Computed values

| formula | space group | functional | average net Bader charge per Rb atom [e] | average net Bader charge per Mn atom [e] | average net Bader charge per Te atom [e] |
|---|---|---|---|---|---|
| Rb6MnTe4 | P63mc | r2SCAN+rVV10 | 0.76 | 0.92 | -1.38 |